Computed values

Task: estimate the MACE-MPA-0 (machine-learned potential) result for VTa3Nb2C6 [P3m1] (remark: without LO-TO splitting).
Answer: highest-frequency Γ mode without LO–TO splitting 685 cm-1

Q: What does LDA give for Sr2Se3 [I41md, no. 109] (at p = 4 GPa) (remark: without LO-TO splitting)?
A: The highest-frequency Γ mode without LO–TO splitting is 220 cm-1.

Task: estimate the PET-MAD-S 1.6 (machine-learned potential) result for InGa4AlSb6 [P3m1] (remark: without LO-TO splitting).
Answer: highest-frequency Γ mode without LO–TO splitting 320 cm-1

Q: What does r2SCAN give for PdAuIn2 [Fm-3m, no. 225] (remark: without LO-TO splitting)?
A: The highest-frequency Γ mode without LO–TO splitting is 125 cm-1.

Q: What does PBEsol give for La4SnSe3 [I4/mmm, no. 139] (+0.8% uniaxial deformation along [100]) (remark: without LO-TO splitting)?
A: The highest-frequency Γ mode without LO–TO splitting is 179 cm-1.

Task: estimate the PBEsol result for RbNaCdSe2 [I-4m2, no. 119] (remark: without LO-TO splitting).
Answer: highest-frequency Γ mode without LO–TO splitting 239 cm-1

Task: estimate the LDA result for lithium tetraselenophosphate [I-42m, no. 121] (remark: without LO-TO splitting).
Answer: highest-frequency Γ mode without LO–TO splitting 430 cm-1

Task: estimate the PBEsol result for ScZr2MgN [P4/mmm, no. 123] (+1.6% equibiaxial strain in (001)) (remark: without LO-TO splitting).
Answer: highest-frequency Γ mode without LO–TO splitting 544 cm-1

Task: estimate the r2SCAN result for In4GaSb5 [Imm2, no. 44] (+2.4% equibiaxial strain in (001)) (remark: without LO-TO splitting).
Answer: highest-frequency Γ mode without LO–TO splitting 195 cm-1

Q: What does MACE-MPA-0 (machine-learned potential) give for Ca10MgCd [I4/mmm] (remark: without LO-TO splitting)?
A: The highest-frequency Γ mode without LO–TO splitting is 187 cm-1.

Q: What does r2SCAN give for Hf2SnSb3 [P-4m2, no. 115] (+0.75% equibiaxial strain in (100)) (remark: without LO-TO splitting)?
A: The highest-frequency Γ mode without LO–TO splitting is 196 cm-1.

Q: What does HSE06 give for CaIr2Ge2 [I4/mmm] (remark: without LO-TO splitting)?
A: The highest-frequency Γ mode without LO–TO splitting is 284 cm-1.

Q: What does HSE06 give for ε-Ti2N [P42/mnm] (-3% biaxial strain in the (110) plane, other dimensions held) (remark: without LO-TO splitting)?
A: The highest-frequency Γ mode without LO–TO splitting is 748 cm-1.

Task: estimate the PBEsol result for Cd3BeS3Te [P3m1, no. 156] (remark: without LO-TO splitting).
Answer: highest-frequency Γ mode without LO–TO splitting 590 cm-1

Task: estimate the MACE-MPA-0 (machine-learned potential) result for TiW6 [R-3m] (remark: without LO-TO splitting).
Answer: highest-frequency Γ mode without LO–TO splitting 284 cm-1

Task: estimate the r2SCAN result for InGaPSb [Pmm2] (+3% uniaxial strain along [100], other dimensions held) (remark: without LO-TO splitting).
Answer: highest-frequency Γ mode without LO–TO splitting 307 cm-1